Computed values

Crystal; Symmetry; System; Functional; Remark; Result
Ba2NiZn2; R-3m; -; r²SCAN; -; magnetization M 0.00 μB/atom
LaNiIO6; P312; -; r²SCAN; -; "square root of the c-axis mean-square displacement (MSD) of La at 298 K 0.067 Å; rms displacement of La perpendicular to c at 298 K 0.084 Å; square root of the c-axis mean-square displacement (MSD) of Ni at 298 K 0.085 Å; rms displacement of Ni perpendicular to c at 298 K 0.069 Å; square root of the c-axis mean-square displacement (MSD) of I at 298 K 0.067 Å; rms displacement of I perpendicular to c at 298 K 0.061 Å"
LiBaAs; P-6m2; -; HSE06 with spin–orbit coupling; -; "intrinsic a-axis thermopower at 600 K -320 μV/K; undoped c-axis Seebeck coefficient at 600 K -169 μV/K"
La2Au4Zn5; Fmmm; 197Au Mössbauer spectrum; r²SCAN; -; "electric quadrupole splitting at the gold nucleus -1.77 mm/s; V_zz at the Au nucleus -16.3 ×10²¹ V/m²; quadrupole asymmetry parameter for gold 0.40"
Fe3(AsO4)2(O2)4; P-1; -; r²SCAN+U; -; ΔH_f -0.93 eV atom⁻¹
CoRuRh2Ir4; P2/m; -; r²SCAN with spin–orbit coupling; -; "magnetic anisotropy energy density 1.28 MJ/m³; magneto-crystalline anisotropy energy E_MCA 0.87 meV per magnetic atom"
Sm2ReC2; Pnma; -; r²SCAN; -; ΔH_f -0.47 eV atom⁻¹
scandium(III) selenide (Sc2Se3); Fddd; -; HSE06 with spin–orbit coupling; -; intrinsic Seebeck coefficient at 600 K -99 μV/K
Dy5Au2Sb; I4/mcm; -; r²SCAN; -; "V_zz at the Au nucleus -16.0 ×10²¹ V/m²; quadrupole asymmetry parameter for gold 0.75; absolute value of the nuclear quadrupole coupling constant of gold 211 MHz; frequency of the uppermost Au NQR line 115 MHz"
Y4Fe2InGe4; C2/m; -; r²SCAN with spin–orbit coupling; -; "magnetic anisotropy energy density 0.092 MJ/m³; magneto-crystalline anisotropy energy E_MCA 0.064 meV per magnetic atom; anisotropy field 0.89 T; dimensionless magnetic hardness (κ) 1.31"
kanonaite (MnAlSiO5); -; -; r²SCAN with spin–orbit coupling; -; orbital magnetic moment of manganese with spins along the b axis -0.006 μ_B
rhombohedral GeSb2Te4(0001)/tetragonal BiOF(001); -; -; r²SCAN+rVV10 with HSE06 band edges; this method missed its lab check; conduction-band edge of GeSb2Te4 above that of BiOF -1.23 eV
BaIr2Ga3; Cmcm; 193Ir Mössbauer spectrum; r²SCAN; -; "electric quadrupole splitting at the iridium nucleus -3.50 mm/s; V_zz at the Ir nucleus -22.6 ×10²¹ V/m²; quadrupole asymmetry parameter for iridium 0.12"
Rb3TlRu2O8; P-3m1; -; r²SCAN with spin–orbit coupling; -; "m_orb(Ru) for M ∥ c -0.048 μ_B; m_orb(Ru) for M ∥ a -0.045 μ_B"
FeAsSe; Pmn21; -; r²SCAN with spin–orbit coupling; -; "magnetic anisotropy energy density 0.29 MJ/m³; magneto-crystalline anisotropy energy E_MCA 0.090 meV per magnetic atom"
yttrium oxytungstate (Y2WO6); P212121; W antisite on the Y site (W_Y), Wyckoff site 4a, (x, y, z) = (0.02, 0.1, 0.47), atomic chemical potentials minimizing the defect formation energy; r²SCAN with HSE06 band edges; -; formation energy with the Fermi level at midgap -1.48 eV
LaBiO2S; P21/m; -; r²SCAN; -; hole-polaron mass m_pol 2.9 mₑ
La8CoPt2; C2/m; -; r²SCAN; -; "V_zz at the Pt nucleus 23.8 ×10²¹ V/m²; quadrupole asymmetry parameter for platinum 0.45"
PdPt4Au; P4/mmm; -; r²SCAN; -; universal anisotropic index 0.76
CsIr2Sb2; I4/mmm; 193Ir Mössbauer spectrum; r²SCAN+rVV10; -; "electric quadrupole splitting at the iridium nucleus 1.97 mm/s; V_zz at the Ir nucleus 12.8 ×10²¹ V/m²; quadrupole asymmetry parameter for iridium 0.00"
Sr4Fe4O11; Cmmm; -; r²SCAN+U shifted to the HSE06 gap; -; linear absorption coefficient (direct transitions, 589 nm) 7.5 per μm
Ca3(BO3)2; R-3c; N on O's site; r²SCAN with HSE06 band edges; -; E(+/2+) - E_VBM 0.48 eV
La2Si2O7 glass; -; Cu interstitial (Cu_i), arithmetic mean over sites; HSE06; "this method missed its lab check; a learned potential made the glass"; "vertical CTL (+2 → +1) vs. VBM 3.68 eV; vertical transition level (+2 → +1), depth below the conduction band minimum 2.16 eV; vertical CTL (0 → +1) vs. VBM 2.67 eV; vertical transition level (0 → +1), depth below the conduction band minimum 3.16 eV; vertical CTL (0 → -1) vs. VBM 5.42 eV; vertical transition level (0 → -1), depth below the conduction band minimum 0.40 eV"
CaMn2Cl6; C2/m; -; r²SCAN with spin–orbit coupling; -; "orbital magnetic moment of manganese with spins along the b axis 0.004 μ_B; μ_orb of Mn (spins ∥ [0.77 −0.02 1]) 0.004 μ_B"
SrIr4SnP2; P4/mmm; -; r²SCAN; -; "V_zz at the Ir nucleus 21.7 ×10²¹ V/m²; quadrupole asymmetry parameter for iridium 0.55"
Ba3NiO4; R-3; -; r²SCAN+U; -; stiffness matrix element C15 1.2 GPa
GaN–a-Ti0.8Lu0.2O1.9 interface; -; -; r²SCAN with hybrid band edges; "a learned potential made the glass; this method failed a lab check: barrier for electrons"; conduction-band edge of Ti0.8Lu0.2O1.9 above that of GaN 0.843 eV
TaFePd14; P4/mmm; -; r²SCAN with spin–orbit coupling; -; "magnetic anisotropy energy density -0.42 MJ/m³; magneto-crystalline anisotropy energy E_MCA -0.62 meV per magnetic atom"
MgUB2O7; Pbcm; at T = 300 K; r²SCAN; -; "phonon frequency below which 50% of the heat is carried for a grain size of 100 nm 64 cm^-1; phonon frequency below which 90% of the heat is carried for a grain size of 100 nm 214 cm^-1"
RuMo2Se4; P-1; H interstitial (H_i); HSE06; -; "E(0/+) - E_VBM 0.73 eV; E_CBM - E(0/+) 0.19 eV"
B-tantalum pentoxide; -; Ta-site Mg (Mg_Ta); HSE06; -; "E(+/2+) - E_VBM 0.92 eV; E_CBM - E(+/2+) 3.79 eV; E(0/+) - E_VBM 1.38 eV; E_CBM - E(0/+) 3.32 eV; E(3-/2-) - E_VBM 1.57 eV; E_CBM - E(3-/2-) 3.14 eV"
Co3NiPt4; I4/mmm; -; r²SCAN with spin–orbit coupling; -; "m_orb(Pt) for M ∥ c 0.089 μ_B; m_orb(Ni) for M ∥ a 0.035 μ_B; m_orb(Pt) for M ∥ a 0.093 μ_B"